Simulation summary

transition state for C diffusion into the stepped Rh(211) surface, C coverage 1.4 × 10¹⁴ cm⁻², lowest-energy adsorption site ↔ lowest-energy subsurface site no deeper than 2.15 Å by rev-vdW-DF2 -> height of C relative to the top atomic plane of the clean surface -1.06 angstrom, closest carbon–rhodium contact distance 1.82 angstrom, Bader charge on C -0.38 e